Calculated properties

SrCa2Pd2 intermetallic (space group P4/mbm), Ni_Pd center, 1-in-12 replacement by GGA-PBEsol => electronic DOS in a window of about ±0.4 eV centered on the Fermi energy 0.451 states/eV per atom
Sr2AgZn4Ga3 intermetallic (space group C222), Pb_Ga center (5-fold site), 1-in-9 replacement by HSE => electronic DOS in a window of about ±0.4 eV centered on the Fermi energy 0.360 states/eV per atom
C1 Cr1 Mo2 N2 (space group P-6m2), S_N center, 1-in-8 replacement by r²SCAN => electronic DOS in a window of about ±0.4 eV centered on the Fermi energy 0.402 states/eV per atom, electron spin polarization in an energy window around E_F 33.47 %, net spin magnetisation per cell 7.871 μB, max. atomic spin moment m_s 2.238 μB
strontium magnesium yttrium sulfide (Sr3MgY3S8) (space group R-3m), N_S center (6-fold site), 1-in-16 replacement by HSE => electronic DOS in a window of about ±0.4 eV centered on the Fermi energy 0.134 states/eV per atom
In4 S2 Se3 (space group C2/m), Sb_Se center (5-fold site), 16.7% Sb doping by WC => electronic DOS in a window of about ±0.4 eV centered on the Fermi energy 0.238 states/eV per atom
As3 Se2 (space group R-3m), P_As center (3-fold site), 1-in-21 replacement by DFT-LDA => electronic DOS in a window of about ±0.4 eV centered on the Fermi energy 0.417 states/eV per atom
CoAl11 intermetallic (space group P-3m1), V_Al^{0} center (site 4 of 6), cell size N_atoms = 48 by GGA-PBEsol => electronic DOS in a window of about ±0.4 eV centered on the Fermi energy 0.462 states/eV per atom, electron spin polarization in an energy window around E_F -8.97 %, max. atomic spin moment m_s 0.634 μB
Mg6Rh2Pt intermetallic (space group P-3m1), Ir_Pt center, 1-in-4 replacement by r²SCAN => electronic DOS in a window of about ±0.4 eV centered on the Fermi energy 0.290 states/eV per atom